In<sub>2</sub>Se (indium(I) selenide) [C2/m, No. 12] by r2SCAN+rVV10 → reflectance (450 nm) 58 %, reflectance (550 nm) 55 %, reflectance (633 nm) 50 %, reflectance (650 nm) 50 %
Ti-Mn-Cu compound Ti<sub>3</sub>Mn<sub>2</sub>Cu [P4/mmm, No. 123] by r²SCAN → reflectance (450 nm) 42 %, reflectance (550 nm) 43 %, reflectance (633 nm) 49 %, reflectance (650 nm) 51 %